Simulation summary

| Crystal | Space group | Case | Method | Remark | Result |
|---|---|---|---|---|---|
| Li2VSe2 | P-4m2, no. 115 | - | MACE-MPA-0 (machine-learned potential) | - | elastic constant C44 11.40 GPa; Poisson's ratio (Hill average) 0.300; longitudinal speed of sound in a polycrystal 3.587 km/s; transverse speed of sound in a polycrystal 1.919 km/s; elastic Debye temperature 229.9 K |
| Ca3Mn2O7 | Cmcm, no. 63 | -2.4% equibiaxial strain in (001) | PBEsol | doubtful | energy relative to the unstrained cell 14.66 meV/atom |
| eta2-AlCu | - | +1.2% equibiaxial strain in (001) | PET-OMat-S (machine-learned potential) | - | energy relative to the unstrained cell 2.474 meV/atom; mean in-plane stress, positive in tension 2.327 GPa |
| LaCuOS | P4/nmm, no. 129 | +0.5% equibiaxial strain in (110) | PBE | - | electron effective mass 0.66 electron masses |
| Au5Ga | R32, no. 155 | - | PBEsol | - | lattice constant a 4.995 Å; lattice constant c 14.02 Å; density 17.34 g/cm³; mean distance to the nearest neighbour 2.859 Å; shortest distance from Ga to its first shell of neighbours 2.867 Å; longest distance from Ga to its first shell of neighbours 2.884 Å |
| RuIr | P-6m2 | - | LDA | - | resistivity times mean free path, ρλ (in the basal plane) 5.091 10⁻¹⁶ Ω m²; resistivity times mean free path, ρλ (along c) 4.744 10⁻¹⁶ Ω m² |
| Cd2Zn2PbGeO8 | Pmm2, no. 25 | - | r2SCAN | - | volume 13 Å³ per atom |
| ZrTiWSi6 | P2, no. 3 | - | LAK | doubtful: it includes the strain energy of another functional's geometry | formation energy -0.3 eV per atom |